DFT results

Compound, Space group, Case, Method, Remark, Mass-weighted displacement ΔQ between charge states +2 and +1 [amu^½ Å], Maximum atomic displacement between charge states +2 and +1 [Å]
monoclinic HfO2, P2_1/c, "Ti_i, N↑ − N↓ equivalent to 0 μB at q = +2 and 1 μB at q = +1", HISS, the spin is unsure; a lower electronic state was found, 1.84, 0.13